Ta5Os (P4/mmm) by PBEsol+SOC => DOS within ~0.2 eV of EF 0.727 states/eV per atom
Ti2NbNi3Cu3Al3 (Imm2), at 20 GPa by HSE06 hybrid DFT => calculated band gap Eg 0.00 eV